crystal  case  theory  EA [eV]
AlScY2O6  (11-20) surface slab, roughly 8 Å in thickness, outermost O sites occupied by S  DFT (PBEsol)  4.1
zinc-blende CuCl  (110) surface plane, t_film = 7.5 Å  r2SCAN+D3(BJ)  3.4